- ScZrNi2 (Amm2, No. 38): HSE06 density of electronic states g(E) within roughly 0.2 eV on either side of the Fermi level 0.516 states/eV per atom, Fermi velocity averaged over the Fermi surface 4.101 10⁵ m/s
- KAg2CuO2 (I4/mmm, No. 139): PBEsol density of electronic states g(E) within roughly 0.2 eV on either side of the Fermi level 0.135 states/eV per atom
- TaFeNiAl (F-43m), on the lattice of TaFeIrAl: HSE06 density of electronic states g(E) within roughly 0.2 eV on either side of the Fermi level 0.191 states/eV per atom, spin polarization P close to the Fermi level 48.01 %, maximum local spin moment 1.926 Bohr magnetons
- LiZn2GaAl (I-4m2, No. 119): AM05 density of electronic states g(E) within roughly 0.2 eV on either side of the Fermi level 0.374 states/eV per atom
- Zr3WSi2 (Fmm2, No. 42): LDA density of electronic states g(E) within roughly 0.2 eV on either side of the Fermi level 0.617 states/eV per atom
- LaY3 (P-6m2): vdW-DF2 density of electronic states g(E) within roughly 0.2 eV on either side of the Fermi level 2.046 states/eV per atom, Fermi velocity averaged over the Fermi surface 2.010 10⁵ m/s
- Mg2ZrPt3 (P4/mmm), on the lattice of Mg2TaPt3: mBEEF density of electronic states g(E) within roughly 0.2 eV on either side of the Fermi level 0.367 states/eV per atom
- W2MoSi (P4_2/mmc, No. 131): BEEF-vdW density of electronic states g(E) within roughly 0.2 eV on either side of the Fermi level 0.458 states/eV per atom
- ZrRu4Al3 (P4/mmm, No. 123): r2SCAN+rVV10 density of electronic states g(E) within roughly 0.2 eV on either side of the Fermi level 0.689 states/eV per atom
- TaNb2C2 (Immm, No. 71): r2SCAN+SOC density of electronic states g(E) within roughly 0.2 eV on either side of the Fermi level 0.347 states/eV per atom
- Pd2AuCu3 (P4/mmm, No. 123): r2SCAN density of electronic states g(E) within roughly 0.2 eV on either side of the Fermi level 0.259 states/eV per atom
- CdRhNiTl (F-43m, No. 216): r2SCAN density of electronic states g(E) within roughly 0.2 eV on either side of the Fermi level 0.622 states/eV per atom, Fermi velocity averaged over the Fermi surface 4.497 10⁵ m/s
- CaLi2As2 (P-3m1, No. 164): HSE06 density of electronic states g(E) within roughly 0.2 eV on either side of the Fermi level 0.465 states/eV per atom
- Ta2Ru (I4/mcm, No. 140): vdW-DF-C09 density of electronic states g(E) within roughly 0.2 eV on either side of the Fermi level 0.975 states/eV per atom
- MgZrNi4 (F-43m, No. 216): HSE06 density of electronic states g(E) within roughly 0.2 eV on either side of the Fermi level 0.420 states/eV per atom, VRH shear modulus G 70.04 GPa, VRH Young's modulus 183.6 GPa, elastic stiffness coefficient c11 230.8 GPa, elastic stiffness coefficient c12 127.3 GPa, elastic stiffness coefficient c44 85.79 GPa
- MnGaSi (I4/mmm, No. 139), -1% (001) biaxial strain: WC density of electronic states g(E) within roughly 0.2 eV on either side of the Fermi level 0.636 states/eV per atom
- Mn2Sb (P4/nmm, No. 129): WC (remark: not the ground state) density of electronic states g(E) within roughly 0.2 eV on either side of the Fermi level 0.982 states/eV per atom, spin polarization P close to the Fermi level -0.76 %, maximum local spin moment 2.799 Bohr magnetons [experiment: ordered moment = 3.9 μB (Cu2Sb type, for Mn, Mn2 site, antiparallel to Mn1)]
- MgTaCo2 (P4/mmm, No. 123), -0.8% (001) biaxial strain: HISS density of electronic states g(E) within roughly 0.2 eV on either side of the Fermi level 0.359 states/eV per atom, spin polarization P close to the Fermi level -12.84 %, maximum local spin moment 1.708 Bohr magnetons
- ordered SnS0.25Se0.5Te0.25 (R3m, No. 160), at the lattice parameters of Ge4SSe2Te: rSCAN density of electronic states g(E) within roughly 0.2 eV on either side of the Fermi level 0.146 states/eV per atom
- ordered Zr0.5Ti1.5OS (P3m1, No. 156), at the lattice parameters of ZrTi3C2S2: HSE06 density of electronic states g(E) within roughly 0.2 eV on either side of the Fermi level 0.515 states/eV per atom
- Mg6IrCu2 (P-3m1, No. 164): r2SCAN density of electronic states g(E) within roughly 0.2 eV on either side of the Fermi level 0.357 states/eV per atom
- B2 TiCo, +2.25% shear, axes [001] and [110]: r2SCAN density of electronic states g(E) within roughly 0.2 eV on either side of the Fermi level 0.599 states/eV per atom, Fermi velocity averaged over the Fermi surface 4.179 10⁵ m/s, spin polarization P close to the Fermi level 65.72 %, maximum local spin moment 1.378 Bohr magnetons, energy relative to the unstrained structure 1.904 meV/atom, shear stress 2.062 GPa
- MnP-type PdSi, ε = -3.6% along [001], all other strain components zero: MS0 density of electronic states g(E) within roughly 0.2 eV on either side of the Fermi level 0.245 states/eV per atom, energy relative to the unstrained structure 16.40 meV/atom, σ_uniaxial (tensile > 0) -10.28 GPa
- LiCuZn2 (P6_3/mmc, No. 194): PBEsol density of electronic states g(E) within roughly 0.2 eV on either side of the Fermi level 0.394 states/eV per atom
- Ru2Ni (C2/c): PBEsol density of electronic states g(E) within roughly 0.2 eV on either side of the Fermi level 1.036 states/eV per atom, VRH shear modulus G 139.1 GPa, VRH Young's modulus 363.1 GPa, direction-averaged ρλ 9.573 10⁻¹⁶ Ω m², ν_VRH 0.306, longitudinal acoustic velocity (polycrystalline average) 6.530 km s⁻¹
- hexagonal Sb2Te (P-3m1), +1.6% uniaxial strain along [1-100], other dimensions held: vdW-DF density of electronic states g(E) within roughly 0.2 eV on either side of the Fermi level 0.078 states/eV per atom, energy relative to the unstrained structure 1.995 meV/atom, σ_uniaxial (tensile > 0) 0.914 GPa
- TaN (P-62m): optB86b-vdW density of electronic states g(E) within roughly 0.2 eV on either side of the Fermi level 0.098 states/eV per atom
- PdCuGa2 (P4/mmm, No. 123): PBEsol density of electronic states g(E) within roughly 0.2 eV on either side of the Fermi level 0.223 states/eV per atom, Fermi velocity averaged over the Fermi surface 11.00 10⁵ m/s, VRH shear modulus G 21.59 GPa, VRH Young's modulus 61.59 GPa, elastic stiffness coefficient c11 184.3 GPa, elastic stiffness coefficient c12 92.98 GPa
- V2Ru5Ir (Amm2, No. 38): PBEsol density of electronic states g(E) within roughly 0.2 eV on either side of the Fermi level 1.339 states/eV per atom
- Zr2CuAs4 (P-4m2, No. 115), +1.5% (001) biaxial strain: HSE06 density of electronic states g(E) within roughly 0.2 eV on either side of the Fermi level 0.169 states/eV per atom, energy relative to the unstrained structure 5.124 meV/atom, half-trace of the in-plane stress tensor (compression negative) 2.891 GPa
- VWCN (Pm, No. 6), at the lattice parameters of TaWCN: PBEsol density of electronic states g(E) within roughly 0.2 eV on either side of the Fermi level 0.141 states/eV per atom
- GeSi6C (R3m), +0.8% uniaxial strain along [1-100]: GFN1-xTB (tight binding) density of electronic states g(E) within roughly 0.2 eV on either side of the Fermi level 0.096 states/eV per atom, energy relative to the unstrained structure 0.319 meV/atom, σ_uniaxial (tensile > 0) 0.628 GPa